First-principles data

Calculations on Re diffusion along the Σ5 (210)[001] symmetric tilt grain boundary in fcc Ir with r²SCAN (remark: this method missed its lab check; not relaxed in its magnetic state) yield a solute segregation energy from the preferred site in bulk iridium (negative for binding) of -0.07 eV.